Crystal  Space group  Case  Theory  Remark  Result  measured
stannite CdCu2SiTe4  -  -  DD-r²SCANH  -  computed lowest direct bandgap 1.240 eV  -
InN  -  -  PET-MAD-S 1.6 (machine-learned potential)  -  softest optical mode frequency at q = 0 (negative if unstable) 87.07 1/cm  -
pyrite-type GeN2  -  +1% equibiaxial strain in (001)  DFT (r2SCAN)  -  strain energy 3.192 meV atom⁻¹; mean in-plane normal stress in the tension-positive convention 5.838 GPa  -
Ta7Mo  Cmmm  -2.4% biaxial strain in the (010) plane  EAM (force field)  without LO-TO splitting  ω_max(Γ) 196 1/cm  -
tetragonal CuAgTi  I4mm, tetragonal  -  DFT-PBEsol  -  formation energy per atom -0.02 eV per atom  -
InGaAlP3  P3m1  +1.5% biaxial strain in the (0001) plane, other dimensions held  hybrid DFT (HSE06)  -  computed band gap Eg 1.84 eV  -
K3RbAg2Sb2  Pm  -  DFT-PBEsol  -  softest optical mode frequency at q = 0 (negative if unstable) 54.62 1/cm  -
rhombohedral AuRb2F  R-3m, rhombohedral  -  SG4  -  effective mass of electrons 0.45 m_e  -
rhombohedral LaCaTeSe  R3m, rhombohedral  -  TPSS  -  density of states within about 0.2 eV of the Fermi energy 0.456 states/eV per atom; mean carrier speed at the Fermi energy 4.996 10⁵ m/s  -
TaZrWMo  P4mm  -  hybrid DFT (HSE06)  -  average volume per atom 17.5 Å³/atom  -
cubic InCuPdHf  F-43m, cubic  -  DFT-PBEsol  -  single-crystal elastic constant C44 79.20 GPa; Poisson's ratio (Voigt–Reuss–Hill average) 0.371  -
La2HfZrO7  Cm  at 5 GPa  hybrid DFT (HSE06)  -  computed lowest direct bandgap 4.569 eV  -
orthorhombic PbNi4Sc  Cmmm, orthorhombic  fixed ScNi4Ga cell  hybrid DFT (HSE06)  -  softest optical mode frequency at q = 0 (negative if unstable) -81.34 1/cm  -
Al6N5As  P31m  -  DFT-PBEsol  -  zero-frequency electronic refractive index (directional average) 2.425; birefringence (ne − no) 0.091  -
tetragonal SnBaTe2  P4/mmm, tetragonal  -  DFT (LDA)  doubtful: the cell and its end members may not have kept one structure  energy of mixing ΔE_mix (reference states: SnTe and BaTe, both in space group Fm-3m) 102.5 meV atom⁻¹  -
Na2GeBr2Cl2  Cmmm  -  rev-vdW-DF2  -  computed band gap Eg 2.83 eV  -
rhombohedral LaBaNO  R3m, rhombohedral  +1.5% equibiaxial strain in (10-10)  hybrid DFT (HSE06)  -  average volume per atom 20.1 Å³/atom  -
tetragonal Sn4CGe3  P-4m2, tetragonal  -  DFT (r2SCAN)  -  calculated density 5.808 g/cm3; mean nearest-neighbour distance 2.511 Å; unit-cell parameter a 4.138 Å; lattice constant c 11.77 Å; average nearest-neighbor distance at the 4-coordinate Sn site 2.544 Å  -
rhombohedral CdCN2  R-3m, rhombohedral  -  DFT-PBEsol  without LO-TO splitting  ω_max(Γ) 2017 1/cm  -
tetragonal MgCaSb  I4/mmm, tetragonal  -  hybrid DFT (HSE06)  -  K0 46 GPa  -
triclinic PdSe2Br6  P-1, triclinic  -  r²SCAN+D3(BJ)  -  computed lowest direct bandgap 1.498 eV  -
NbAu2  Immm  -  PET-MAD-S 1.6 (machine-learned potential)  -  K0 178 GPa  -
TeO2  P42/mbc  -  r²SCAN+D3(BJ)  -  formation energy per atom -1.05 eV per atom  TeO2 (P41212): formation enthalpy -322.6 kJ/mol (298 K)
SrPdNi  Imma  -  DFT-PBEsol  -  K0 93 GPa  -
tetragonal Ir2RhTa  P4/mmm, tetragonal  -  DFT (r2SCAN)  -  calculated density 18.81 g/cm3; mean nearest-neighbour distance 2.749 Å; unit-cell parameter a 3.903 Å; lattice constant c 3.874 Å; average nearest-neighbor distance at the 12-coordinate Ir site 2.753 Å  -
tetragonal Ta3Te2  I4/mmm, tetragonal  -  r²SCAN+D3(BJ)  -  average volume per atom 22.1 Å³/atom  -
tetragonal GaLa2Ca  P4mm, tetragonal  -  PET-MAD-S 1.6 (machine-learned potential)  -  average volume per atom 31.9 Å³/atom  -
cubic BeCaGe  F-43m, cubic  -  evGW0@r²SCAN  -  computed band gap Eg 1.14 eV  -
zinc-blende Si0.5Ge0.5  F-43m, cubic  +0.75% [110] uniaxial strain  hybrid DFT (HSE06)  -  softest optical mode frequency at q = 0 (negative if unstable) 419.0 1/cm  -
Cs2Rb2BeAs2  R-3m  -  hybrid DFT (HSE06)  -  single-crystal elastic constant C33 32.03 GPa; single-crystal elastic constant C44 3.02 GPa; maximum zone-centre vibrational frequency of the computational cell 775.6 1/cm; Poisson's ratio (Voigt–Reuss–Hill average) 0.331; isotropic aggregate VP 2.487 km/s; polycrystalline transverse sound velocity 1.249 km/s  -
rhombohedral Zn4Mg3S5Se2  R3m, rhombohedral  -  hybrid DFT (HSE06)  -  formation energy per atom -1.15 eV per atom  -
rhombohedral MgNa2C2O6  R-3m, rhombohedral  -  DFT (r2SCAN)  -  reciprocal of the direction-averaged inverse hole effective mass 1.696 m_e  -